Simulation summary

Q: What does DFT (PBEsol) give for Ba2P (space group Fd-3m)?
A: The cell volume per atom is 46.9 Å³/atom.

Q: What does PET-MAD-S 1.6 (machine-learned potential) give for TaV₄Mo₅ intermetallic (space group P4/mmm)?
A: The cell volume per atom is 15.0 Å³/atom.

Q: What does DFT (PBEsol) give for ordered GaP₀.₆Sb₀.₄ (space group Imm2)?
A: The cell volume per atom is 23.1 Å³/atom.

Q: What does DFT (r2SCAN) give for SrAu3 (space group R-3m)?
A: The cell volume per atom is 24.1 Å³/atom.

Task: estimate the DFT (PBEsol) result for CuAlSSe (space group Ama2).
Answer: cell volume per atom 19.7 Å³/atom

Q: What does hybrid DFT (HSE06) give for MgCdZn₄S₂Se₄ (space group P1)?
A: The cell volume per atom is 23.4 Å³/atom.

Q: What does PET-OMAD-S (machine-learned potential) give for YIrZn (space group Cmcm)?
A: The cell volume per atom is 18.4 Å³/atom.

Task: estimate the DFT (r2SCAN) result for the zirconium aluminum gallium nitride Zr₆AlGa₂N₃ (space group C2/m).
Answer: cell volume per atom 16.2 Å³/atom

Q: What does PET-OMat-S (machine-learned potential) give for Au₂In₂SnBi intermetallic (space group R3m)?
A: The cell volume per atom is 26.6 Å³/atom.

Task: estimate the DFT (PBEsol) result for Pd₄Ga₃Sn intermetallic (space group R3).
Answer: cell volume per atom 15.5 Å³/atom

Task: estimate the DFT (r2SCAN) result for RhPt₃In intermetallic (space group Cmcm).
Answer: cell volume per atom 15.7 Å³/atom

Q: What does DFT (r2SCAN) give for the beryllium zinc sulfide BeZnS₂ (space group Pna2₁)?
A: The cell volume per atom is 16.8 Å³/atom.

Task: estimate the SevenNet-l3i5 (machine-learned potential) result for Cr₂Ag₂SbS₆ (space group C2/m).
Answer: cell volume per atom 23.0 Å³/atom

Q: What does DFT (r2SCAN) give for the zirconium tantalum silicide Zr₄Ta₂Si₅ (space group C2/m)?
A: The cell volume per atom is 19.8 Å³/atom.

Task: estimate the MACE-MPA-0 (machine-learned potential) result for Gd₂CuPtAl₈Ge₄ (space group C2/m).
Answer: cell volume per atom 19.5 Å³/atom

Q: What does hybrid DFT (HSE06) give for Sc2InAlN4 (space group P4/mmm)?
A: The cell volume per atom is 11.0 Å³/atom.

Q: What does SevenNet-l3i5 (machine-learned potential) give for the potassium rhodium telluride KRhTe₂ (space group R3m)?
A: The cell volume per atom is 28.9 Å³/atom.

Task: estimate the MACE-MPA-0+D3(BJ) (machine-learned potential) result for Nb₂Sn₃S₆Se₄ (space group Cm).
Answer: cell volume per atom 22.8 Å³/atom

Q: What does DFT (PBEsol) give for LaZnGe (space group I-4m2)?
A: The cell volume per atom is 22.3 Å³/atom.

Task: estimate the r2SCAN+D3(BJ) result for WMoS₃Se (space group Cm).
Answer: cell volume per atom 18.6 Å³/atom

Q: What does DFT (r2SCAN) give for Pd₃AuZn₄ intermetallic (space group P4/mmm)?
A: The cell volume per atom is 14.4 Å³/atom.

Task: estimate the PET-OMAD-S (machine-learned potential) result for the potassium antimonide K₃Sb₂ (space group C2/c).
Answer: cell volume per atom 37.6 Å³/atom

Q: What does DFT (r2SCAN) give for La3PdGa3Ge2 (space group P-62m)?
A: The cell volume per atom is 22.8 Å³/atom.

Q: What does DFT (PBEsol) give for Ni₆TiSi₃Ge (space group Amm2)?
A: The cell volume per atom is 11.9 Å³/atom.